Calculated properties

We ran r²SCAN+SOC on the (11-20) surface of TaWMo2C4 (P3m1) (7.3 Å film) and found that its workfunction is 4.34 eV.
When La5SnTe4 (110) (#87) (t_film = 14.4 Å) is calculated with LDA, the workfunction is 3.08 eV.
We ran r2SCAN on the (010) surface of NbVMo3 (Cmcm) (15.6 Å film) and found that its workfunction is 3.75 eV.
When Ti2VFe (110) (#123) (t_film = 8.3 Å) is calculated with HSE06, the workfunction is 4.23 eV.
We ran HSE06 on V11Ir (001) (#71) (t_film = 18.7 Å) and found that its workfunction is 4.95 eV.
We ran PBEsol on AuCuSi (110) (#216) (t_film = 6.1 Å) and found that its workfunction is 4.74 eV.
We ran LDA on the (11-20) surface of Co3PtPd (R3m) (9.2 Å film) and found that its workfunction is 4.93 eV.
When NiBiTe (11-20) (#156) (t_film = 8.0 Å) is calculated with HSE06, the workfunction is 4.56 eV.
We ran HSE06 on a (11-20) film of Sc4PdZnGa2 (film thickness ~9 Å, {110}-oriented with respect to the parent cubic axes) (remark: doubtful: this k-mesh is coarse for a metal) and found that its workfunction is 3.70 eV.
When the (110) surface of HgSnBi2 (Fm-3m) (8.1 Å film) is calculated with r²SCAN+SOC, the workfunction is 4.09 eV.
We ran PBEsol on PdNiIn2Bi (11-20) (#156) (t_film = 6.7 Å) and found that its workfunction is 4.31 eV.
We ran PBEsol on the (101) surface of Y2SiS (I41/amd) (10.1 Å film) and found that its workfunction is 3.96 eV.